Task: estimate the optPBE-vdW result for Rb substituting for Cs in CsGdS2 (R-3m) (1 in 7) (remark: doubtful: it includes the strain energy of another functional's geometry).
Answer: substitution energy 0.01 eV

Task: estimate the PET-OMat-S (machine-learned potential) result for a Gd_Pa center in fluorite protactinium dioxide (substitution level 1/8).
Answer: substitution energy -0.83 eV

Q: What does rev-vdW-DF2 give for a Pb_In center (site 4 of 6) in ordered InP0.5Sb0.5 (Pm) (substitution level 1/12)?
A: The substitution energy is 0.97 eV.

Task: estimate the AM05 result for a Hf_Zr center in Zr3TiWSi3 (P-6c2) (substitution level 1/12) (remark: doubtful: it includes the strain energy of another functional's geometry).
Answer: substitution energy 0.07 eV

Q: What does PET-MAD-S 1.6 (machine-learned potential) give for a vanadium-on-niobium substitution (site 2 of 2) in Nb2TiSiC4 (P3m1) (substitution level 1/8)?
A: The substitution energy is 0.07 eV.

Task: estimate the r²SCAN-L result for N substituting for S in Zr2AgS4 (Fd-3m) (1 in 32) (remark: doubtful: it includes the strain energy of another functional's geometry).
Answer: substitution energy 0.29 eV

Task: estimate the MACE-MPA-0 (machine-learned potential) result for a Co_Pt center in Pt2B (P63/mmc) (substitution level 1/16).
Answer: substitution energy 0.45 eV

Task: estimate the hybrid DFT (HSE06) result for Ni substituting for V (7-fold site) in V5S4 (I4/m) (1 in 15).
Answer: substitution energy 1.40 eV

Task: estimate the GAM result for In substituting for Sn in TiSnS4 (Pnc2) (1 in 4) (remark: doubtful: it includes the strain energy of another functional's geometry).
Answer: substitution energy 0.32 eV

Q: What does TM give for Ru substituting for Pd in PdAl2 (Fm-3m) (1 in 16) (remark: doubtful: it includes the strain energy of another functional's geometry)?
A: The substitution energy is 1.02 eV.

Q: What does hybrid DFT (HSE06) give for a Nb_Mg center in CaTi2O4-type magnesium aluminate (substitution level 1/10)?
A: The substitution energy is 5.59 eV.

Task: estimate the DFT (LDA) result for a Cd_Mg center in MgRh2Pt (P4/mmm) (substitution level 1/8) (remark: doubtful: it includes the strain energy of another functional's geometry).
Answer: substitution energy 1.43 eV

Q: What does PET-OMat-S (machine-learned potential) give for a Pb_Al center in In3AlAsSb3 (Amm2) (substitution level 1/4)?
A: The substitution energy is 0.79 eV.

Task: estimate the DFT (r2SCAN) result for a Sb_Al center in fluorite-type purple plague (substitution level 1/16).
Answer: substitution energy 1.27 eV

Task: estimate the rMS-RPBEl result for a Si_P center (site 2 of 3) in Ga4NP3 (R3m) (substitution level 1/12) (remark: doubtful: it includes the strain energy of another functional's geometry).
Answer: substitution energy 1.82 eV

Q: What does optB88-vdW give for a K_Ba center in BaPd5 (P6/mmm) (substitution level 1/6) (remark: doubtful: it includes the strain energy of another functional's geometry)?
A: The substitution energy is 2.17 eV.

Task: estimate the DFT (r2SCAN) result for Cr substituting for Mo in MoP2 (Cmc21) (1 in 12).
Answer: substitution energy 0.93 eV

Task: estimate the MS-B86bl result for an Au_Pd center (11-fold site) in BaPd4B (Pnma) (substitution level 1/16) (remark: doubtful: it includes the strain energy of another functional's geometry).
Answer: substitution energy 0.02 eV

Task: estimate the DFT (PBEsol) result for a Se_As center in Sc4PAsSb2 (P2/m) (substitution level 1/4).
Answer: substitution energy -0.88 eV

Q: What does DFT (LDA) give for a K_Ba center (site 3 of 3) in Ba5Pd2Sn (Fmmm) (substitution level 1/20) (remark: doubtful: it includes the strain energy of another functional's geometry)?
A: The substitution energy is 0.67 eV.

Q: What does DFT (PBEsol) give for a Mo_Co center in MnCoGe (P63/mmc) (substitution level 1/12)?
A: The substitution energy is 1.41 eV.

Task: estimate the r²SCAN+rVV10 result for Cr substituting for V (next to 3 S and 3 Se) in V2Pt2S3Se5 (P1) (1 in 4).
Answer: substitution energy 0.52 eV

Task: estimate the r²SCAN+SOC result for a W_Zr center in Zr2Ir6B (P4/mmm) (substitution level 1/8) (remark: doubtful: it includes the strain energy of another functional's geometry).
Answer: substitution energy 3.08 eV

Q: What does r²SCAN+D3(BJ)-ATM give for a C_N center in YTiNO2 (I212121) (substitution level 1/8)?
A: The substitution energy is 4.39 eV.

Task: estimate the hybrid DFT (HSE06) result for a Sb_Si center in SrAl3Si (I4mm) (substitution level 1/5).
Answer: substitution energy 0.10 eV

Q: What does DFT (PBEsol) give for a Hg_Ga center in Ga2Se2Te (I41md) (substitution level 1/16)?
A: The substitution energy is 1.50 eV.

Task: estimate the optB86b-vdW result for a Pb_Sb center in Ti4C2SbP (P-6m2) (substitution level 1/4) (remark: doubtful: it includes the strain energy of another functional's geometry).
Answer: substitution energy 0.42 eV

Task: estimate the LAK result for a Br_S center (next to 4 Cd) in ordered Cd0.8Zn0.2S (I-4) (substitution level 1/15) (remark: doubtful: it includes the strain energy of another functional's geometry).
Answer: substitution energy 1.07 eV

Task: estimate the hybrid DFT (HSE06) result for Mo substituting for Hf in ScHfP2 (I41/amd) (1 in 8).
Answer: substitution energy 3.03 eV

Q: What does r²SCAN-L give for a Ga_Al center in B8 aluminum arsenide (substitution level 1/24) (remark: doubtful: it includes the strain energy of another functional's geometry)?
A: The substitution energy is 0.75 eV.

Q: What does DFT (r2SCAN) give for an As_Se center (site 5 of 5) in Mg3Cd3Se5Te (P3m1) (substitution level 1/20)?
A: The substitution energy is 2.97 eV.

Task: estimate the DFT (PBEsol) result for Au substituting for Cu in MgCu2SiSe4 (Pmn21) (1 in 8).
Answer: substitution energy 0.63 eV